When CoKMn2O6 (space group P-31m) (element: K) is calculated with harmonic phonons (r2SCAN+U, with PBEsol+U's Born charges), the root-mean-square displacement of K along one axis at 0 K by r2SCAN+U is 0.0672 Å and the root-mean-square displacement of K along one axis at 298 K by r2SCAN+U is 0.151 Å.